At the DFT (r2SCAN) level, the A15 Ta<sub>3</sub>Sn(210) surface shows a surface formation energy of 2.24 J m⁻².